HSEsol gives a Sc–Nb defect pair (Sc(Hf)–Nb(Hf)) in monoclinic HfO2 (minimum-energy configuration at every charge state) (remark: not checked against measurements) a lowest principal value of the elastic dipole (positive if it expands the crystal) (charge 0) of -7.2 eV, a middle principal value of the elastic dipole (positive if it expands the crystal) (charge 0) of -4.7 eV and a highest principal value of the elastic dipole (positive if it expands the crystal) (charge 0) of -3.7 eV.

r2SCAN gives Ru replacing Cu at the (112)[1-10] STGB in θ-CuAl2 (one solute per 0.83 nm² of boundary area) (remark: not checked against measurements; the fracture surfaces are metastable) a Rice-Wang change in the work of separation per solute atom (negative if embrittling) (solute left where the cleavage finds it) of 1.16 eV, a change in the work of separation per area (solute left where the cleavage finds it) of 0.22 J/m² and a free-surface segregation energy from a substitutional site in bulk CuAl2 (negative if bound) (solute left where the cleavage finds it) of 0.26 eV.

PBEsol ΔSCF on r2SCAN+rVV10 geometries gives a surface Si atom (bonded to 4 O, and to N of the adsorbate; 1.0 Å below the adsorbate-free surface's top heavy atom) beside intact adsorbed Zr(NMe2)4 on dried a-SiO2 slab with a free OH coverage of 1.4 nm⁻² and strained Si exposed at the surface (at a coverage of 0.69/nm²) (remark: its lab check passed, but had no case like this; one small patch, and a learned potential made the glass; the surface is metastable, as it has a lower form) a core-level Si 2p3/2 binding energy (from the vacuum level of the adsorbate-free surface, calibrated to one measured line) of 108.23 eV and a core-level Si 2p3/2 binding-energy shift (relative to the substrate's own line) of -0.34 eV.

PBE0-D3(BJ)/SMD//B3LYP-D4 with 12 explicit outer waters gives the complexation of aqueous [Zr(OH)4(H2O)2] by C6H6O to form [Zr(C6H5O)(OH)3(H2O)2] with loss of H2O (ligand, in any protonation state: phenolate) (remark: not checked against measurements, and ωB97M-V/SMD's mean absolute error on binding constants is 2.5 log units) a log10 of the equilibrium constant at 25 °C of 3.3.

PBEsol predicts that C54 TiSi2 with Ni substituted on Si sites at the (131) twin boundary (Γ = 1/0.73 atoms/nm², orthorhombic axes labelled so that a < b < c) (remark: not checked against measurements) has a Rice-Wang change in the work of separation per solute atom (negative if embrittling) (solute left where the cleavage finds it) of 0.70 eV.

r2SCAN predicts that the Co atom at the coherent Rh/Ru interface with Rh(111) ∥ Ru(0001) (interface of 1:1 surface cells, lattices rotated 0° relative to each other, Ru strain components -0.6% and -0.6%, one Rh atom per 0.75 nm² replaced by the solute at 1.1 Å from the interface) (remark: not checked against measurements; an idealized interface, with no sites tried inside the Ru) has a segregation energy from a substitutional site in bulk Rh (negative if bound) of 0.18 eV.

r2SCAN on HSE06 geometries predicts that a substitutional Tc impurity at the Al site in alpha-Al2O3 (R-3c) (charge -1, spin 1/2, about C3 symmetry, nucleus: O with 3 Al at 1.79 to 1.92 Å and 1 Tc at 2.07 Å, 2.07 Å from the atom with the most spin, mean of 3 alike) has a quadrupole coupling eQVzz/h of ¹⁷O of 2.09 MHz and a net spin on the atom (in its Voronoi cell) of 0.027 electrons.

r2SCAN predicts that wz-AlN:Zn,Si with 16.7% Zn and 16.7% Si as percentages of all cation sites (film orientation (0001), biaxial strain 0%, one Al32Zn8Si8N48 SQS, switching path: uniform, via layered hexagonal) (remark: the same calculation in r2SCAN+rVV10 missed its lab check; real films switch at far lower fields) has an intrinsic coercive field from the path's steepest slope (forward) of 42.2 MV/cm and an intrinsic coercive field from the path's steepest slope (backward) of 42.9 MV/cm.

PBE0-D3(BJ)/SMD//B3LYP-D4 with 12 explicit outer waters predicts that the aqueous [TiF(H2O)5]³⁺/²⁺ couple (remark: the method's mean absolute error on like measurements is 0.19 V) has a standard reduction potential vs SHE of 0.76 V.

HSE06//r2SCAN+rVV10 gives the removal of one surface atom as GeO(g) on initially bare Si0.5Ge0.5(100), with buckled dimers (p(2×2)), after adsorbing 3.3 O per nm² (1.23 nm² cell) (remark: not checked against measurements; a rebuilt layer, which a real surface needn't reach; an upper bound; one random arrangement of the alloy) a removal energy (at the easiest site found, with any ligands taken from the surface) of 4.66 eV.

r2SCAN predicts that an O atom (bonded to 1 In, 1 Ga and 1 Zn; 3.18 Å from the defect) at an O vacancy (charge 0; the missing O was bonded to 1 In, 2 Ga and 1 Zn; nearest metals In at 1.6 Å, Ga at 2.0 Å, Zn at 2.1 Å, Ga at 2.2 Å and Zn at 3.6 Å) in amorphous 1:3:2 indium-gallium-zinc oxide (remark: not checked against measurements; a learned potential made the glass; with the core hole its sign may differ) has an initial-state O 1s binding-energy shift (relative to its element's mean in the defect-free film) of -0.34 eV and an initial-state O 1s binding-energy shift (relative to the same atom without the defect) of -0.28 eV.

ωB97M-V/C-PCM//B3LYP-D4 predicts that Si(CH3)(OH)2–OSiH3 + H3PO4 (aqueous Si–O cleavage, low-k organosilicate cluster model) (cluster-continuum, 1 added explicit waters, etchant at 1 M, addition–elimination via an adduct) (remark: this method missed its lab check) has a Gibbs energy of the reactant complex relative to the separated reactants (25 °C) of 16.7 kJ/mol, a Gibbs energy of the first transition state relative to the separated reactants (Si-O forms and H transfer, 25 °C) of 97.4 kJ/mol, a Gibbs energy of the intermediate relative to the separated reactants (adduct, 25 °C) of 59.7 kJ/mol, a Gibbs energy of the second transition state relative to the separated reactants (Si-O breaks, 25 °C) of 62.8 kJ/mol and a Gibbs energy of the product complex relative to the separated reactants (25 °C) of 18.0 kJ/mol.

RPBE on rescaled PBEsol geometries predicts that the solute Mg on the (111) surface of Cu (Fm-3m) (unreconstructed, with the B step (close-packed, with a triangular microfacet), on the vicinal (332) surface with terraces 11.7 Å wide, one Mg per 7.6 Å of step) (remark: the same calculation in r2SCAN+rVV10 missed its lab check) has a binding energy to the step (from its best terrace site to its best step site, positive if it gathers at steps) of 0.11 eV, a change in the step energy per length (on moving the Mg from the terrace to the step) of -14 meV/Å, a log10 of the ratio of its best step site's occupancy to its best terrace site's (dilute Boltzmann estimate at 25 °C) of 1.9, a log10 of the ratio of its best step site's occupancy to its best terrace site's (dilute Boltzmann estimate at 200 °C) of 1.2 and a log10 of the ratio of its best step site's occupancy to its best terrace site's (dilute Boltzmann estimate at 400 °C) of 0.8.

PW6B95-D3(BJ)//ωB97X-D3(BJ) gives the gas-phase protolysis Al(CH3)2Cl + HBr → Al(CH3)BrCl + CH4 (remark: the same calculation in ωB97M-V missed its lab check on activation energies) an activation enthalpy at 298 K (from separated reactants, singlet path) of 2.5 kJ/mol.

r2SCAN with a full core hole gives a hydroxyl's O at interstitial H (charge +1) in amorphous 1:4:1 indium-gallium-zinc oxide (remark: such values missed their lab check; a learned potential made the glass; some sites include a lasting rearrangement of the glass) a shift of the onset of the O K-edge absorption (relative to the same atom without the defect, mean over the 6 sites where it's bonded to 1 In and 1 Ga) of 1.98 eV, a shift of the onset of the O K-edge absorption (relative to the same atom without the defect, mean over the 3 sites where it's bonded to 1 In and 2 Ga) of 1.80 eV, a shift of the onset of the O K-edge absorption (relative to the same atom without the defect, mean over the 4 sites where it's bonded to 1 In, 1 Ga and 1 Zn) of 1.96 eV, a shift of the centroid of the O K-edge absorption (relative to the same atom without the defect, mean over 32 sites) of 0.88 eV, a shift of the centroid of the O K-edge absorption (relative to the same atom without the defect, lowest of 32 sites) of 0.29 eV and a shift of the centroid of the O K-edge absorption (relative to the same atom without the defect, highest of 32 sites) of 1.49 eV.

HSE06 band edges on the r2SCAN+rVV10 line-up predicts that a shorted capacitor of polar (Pca21) Hf0.5Zr0.5O2 (111) between Ru(0001) electrodes (6 cation planes thick, ordered alloy, hcp Ru strained to fit the film, abrupt single-domain model, polarization counted from cubic fluorite, with W in place of the metal of the electrode's first plane at its top interface, polarized away from the top interface) (remark: this method missed its lab check) has an electron barrier (interface that the polarization points away from) of 1.98 eV, an electron barrier (interface that the polarization points toward) of 2.47 eV, a hole barrier (interface that the polarization points away from) of 3.75 eV and a hole barrier (interface that the polarization points toward) of 3.26 eV.

rev-vdW-DF2 predicts that Ru(acac)2(CO)2 adsorbed on Ru(0001) precovered with 15.7 Zn per nm² (1.59 nm² cell, acac: acetylacetonate) has a longest C-C bond length within the adsorbate of 1.51 Å, a longest Ru-O bond length within the adsorbate of 2.07 Å, a longest C-O bond length within the adsorbate of 1.28 Å and a longest Ru-C bond length within the adsorbate of 1.87 Å.

LDA on PBEsol geometries predicts that randomly distributed Sn_Al substitutional defects in NiAl (Pm-3m) (Al-site fraction 24%, overall site fraction 11.8/100) has a density of states at the Fermi level of 0.34 states/(eV atom).

r2SCAN predicts that Ar interstitial migration in Ti2N (P42/mnm) (highest-lying saddle configuration for diffusion in 3D, argon neighboured by 6 Ti and 6 N, host nitrogen dislodged from lattice sites) has a vibrational energy ħω of Ar in the fixed host (lowest of three modes) of 18 meV, a vibrational energy ħω of Ar in the fixed host (middle of three modes) of 32 meV and a vibrational energy ħω of Ar in the fixed host (highest of three modes) of 45 meV.

r2SCAN predicts that interstitial O near the interface of SiO2 on the polar faces of 4H-SiC (3.9 Å into the amorphous SiO2 from interface 2, the C face, (000-1), of 4H-SiC against SiO2, bonded to 2 Si at charge 0, bonded to 2 Si at charge -2, Fermi level at the VBM of 4H-SiC, against O2 molecules) (remark: one site in one model; includes a wider rearrangement of the stack; its rebonding leaves an atom further out short of a bond; the defect moves or rebonds away from this site; not converged with the cell's size; its depth differs with its charge; not checked against measurements) has a formation energy (charge -2) of 1.39 eV.

rev-vdW-DF2 gives SiH4 adsorbed on a silicon-terminated NiSi2(111) slab precovered with 9.5 chlorine atoms per nm² (in-plane cell area 1.15 nm²) (remark: the surface itself rearranges) a Si-H bond length within the adsorbate of 1.49 Å.

HSE06 (partly with r2SCAN force constants) + T-matrix and Boltzmann transport gives a substitutional Co impurity at the In site in ZnInGaO4 (R3m) (ordered model, q = +1, 1 unpaired electron(s), no phonon–free-carrier scattering, direction-averaged) (remark: the same calculation in r2SCAN missed its lab check on dopants that give free carriers; the defect's scattering is probably a little low; leaves out scattering by the defect's spin or reorientation; the change in the bonds probably reaches beyond the atoms calculated; the real, disordered material conducts heat much less well) a threshold defect concentration (lowering the lattice thermal conductivity at 300 K by 10%) of 8.4e+19 cm⁻³.

HSE06 gives an In vacancy near the interface of Al2O3 on cation-terminated In0.5Ga0.5As(001) (0.3 Å into the In0.5Ga0.5As from interface 2, the lower cation-terminated (001) face of In0.5Ga0.5As against Al2O3, at a site bonded to 2 As + 3 O) (remark: one site in one model; one charge is only metastable; the defect moves or rebonds away from this site; includes a wider rearrangement of the stack; not converged with the cell's size; this method missed its lab check) a transition level above valence band of amorphous Al2O3 (+1/0) of 2.75 eV and a transition level below conduction band of amorphous Al2O3 (+1/0) of 2.69 eV.

r2SCAN+rVV10 predicts that the reaction MoO2Cl* → MoO2* + Cl* (further dissociation; following MoO2Cl2 → MoO2Cl* + Cl*; the grafted Mo is bonded to one N and one Ta of the surface) on bare cubic TaN(100), distorted (A = 1.54 nm² per surface cell) (remark: not checked against measurements; a higher saddle may lie on the way; its electronic state is in doubt; other bonds change too; the forward barrier counts from a state in which a bond has already changed; the ideal slab's distortion is peculiar to this cell; the saddle covers only a later part of the step; the saddle covers only part of the step; the saddle may be that of another motion; the starting surface has a lower form) has a reverse barrier of 0.34 eV.